We ran r2SCAN on the 119Sn Mössbauer spectrum of Pr5Sn3 (space group I4/mcm) and found that its mean isomer shift δ with respect to CaSnO3 or SnO2 is 1.84 mm/s.
When the 119Sn Mössbauer spectrum of orthorhombic Y2FeSn4 (space group Amm2, No. 38) is calculated with r2SCAN, the mean isomer shift δ with respect to CaSnO3 or SnO2 is 2.00 mm/s.
We ran r2SCAN on the 119Sn Mössbauer spectrum of Zr2V4Sn3C3 (space group C2/c) and found that its mean isomer shift δ with respect to CaSnO3 or SnO2 is 1.99 mm/s.
We ran r2SCAN on the 119Sn Mössbauer spectrum of tetragonal AgSn5As4 (space group I4/mmm, No. 139) and found that its mean isomer shift δ with respect to CaSnO3 or SnO2 is 2.57 mm/s.
When the 119Sn Mössbauer spectrum of Ni10Sn5P3 (space group P-1) is calculated with r2SCAN, the mean isomer shift δ with respect to CaSnO3 or SnO2 is 1.82 mm/s.
We ran r2SCAN on the 119Sn Mössbauer spectrum of monoclinic Y3Ni2Sn4 (space group C2/m, No. 12) and found that its mean isomer shift δ with respect to CaSnO3 or SnO2 is 1.80 mm/s.
When the 119Sn Mössbauer spectrum of hexagonal ZrTi6Sn6 (space group P6/mmm, No. 191) is calculated with r2SCAN, the mean isomer shift δ with respect to CaSnO3 or SnO2 is 1.86 mm/s.
When the 119Sn Mössbauer spectrum of rhombohedral Mn3Sn2 (space group R-3m, No. 166) is calculated with r2SCAN, the mean isomer shift δ with respect to CaSnO3 or SnO2 is 1.88 mm/s.
We ran r2SCAN+rVV10 on the 119Sn Mössbauer spectrum of rhombohedral AgSn3Se6 (space group R3, No. 146) and found that its mean isomer shift δ with respect to CaSnO3 or SnO2 is 1.96 mm/s.
When the 119Sn Mössbauer spectrum of triclinic Li4Cr3Sn2V3O16 (space group P1, No. 1) is calculated with r2SCAN, the mean isomer shift δ with respect to CaSnO3 or SnO2 is 0.25 mm/s.
When the 119Sn Mössbauer spectrum of tetragonal La2Pd4Sn3Bi (space group P-4m2, No. 115) is calculated with r2SCAN, the mean isomer shift δ with respect to CaSnO3 or SnO2 is 1.80 mm/s.
When the 119Sn Mössbauer spectrum of tetragonal La2Cu3GaSn4 (space group P-4m2, No. 115) is calculated with r2SCAN, the mean isomer shift δ with respect to CaSnO3 or SnO2 is 1.84 mm/s.